Crystal  Space group  System  Method  Remark  Result
interstitial Sn in amorphous In₂O₃  -  charge +4, mean over cells  r2SCAN  a learned potential made the glass  Bader net charge qB of Sn at the top of the migration barrier 2.43 e; saddle-point net spin moment for migration 0.0 Bohr magnetons; distance between Sn and the closest neighboring atom in the activated state of migration 1.96 Å; strain energy of the glass at the transition state of migration 8.48 eV
additional Sn atom in porous low-k organosilicate (SiCOH) containing two CH3 groups for every three Si  -  charge 0, mean over cells' lowest sites  r2SCAN  the glass is a bond-switching model  net Bader charge of Sn 0.91 e; total magnetic moment 0.0 Bohr magnetons
(101) face of alpha-cristobalite SiO₂ with 2.4 O-bound trimethylsilyl groups and 2.4 OH groups per square nanometre  -  Sn atom (bonded to 4 Cl, and to O of the surface) of intact adsorbed SnCl4, coverage 0.61 per nm²  r²SCAN on r²SCAN+rVV10 geometries  one of several forms of this termination; less sure, as electrons probably drifted into a level that the hole pulls down  Q_Bader of Sn (final state, incl. core-hole charge) 2.25 e; Bader electrons gained by the adsorbate upon core-hole creation (overestimates the charge transfer) 0.19
interstitial Sn in a-C:H (36 at.% H)  -  charge 0, mean over cells  r2SCAN  the glass is a bond-switching model  Bader net charge qB of Sn at the top of the migration barrier 0.35 e; saddle-point net spin moment for migration 0.0 Bohr magnetons; distance between Sn and the closest neighboring atom in the activated state of migration 2.05 Å; strain energy of the glass at the transition state of migration 1.01 eV
alpha-tin(II) oxide  -  (Na_Sn–Va_O) defect complex, charge +1, atom: Sn with 3 O at 2.13 to 2.14 Å, 2.4 Å from the defect  r2SCAN  -  ground-state Bader charge of Sn 1.25 e; Sn Bader charge variation ΔQ with respect to the perfect lattice -0.07 e
GaN (gallium mononitride)  -  (B_Ga–Sn_Ga) defect complex, charge +1, atom: Sn with 4 N at 2.04 to 2.08 Å, part of the defect  r2SCAN  -  ground-state Bader charge of Sn 1.99 e
adsorbate-free Cu(100)  -  Sn atom (in C6H18N3Sn; bonded to 3 N, and to 2 Cu of the surface) of reacted Sn(NMe2)4 (split into C6H18N3Sn (on Cu) and C2H6N (on Cu)), coverage 0.99 per nm²  r²SCAN on r²SCAN+rVV10 geometries  other products may be lower  Bader charge on Sn in the ground state 1.41 e; Q_Bader of Sn (final state, incl. core-hole charge) 1.49 e; Bader electrons gained by the adsorbate upon core-hole creation (overestimates the charge transfer) 0.84
ZrN (zirconium(III) nitride)  Fm-3m  one excess Sn atom, having taken the site of one N, which it pushed off  r2SCAN  -  Sn Bader charge -0.66 e; μ(Sn) 0 Bohr magnetons; relaxation volume 32.3 Å³; closest Sn-N contact 2.02 Å; closest Sn-Zr contact 2.52 Å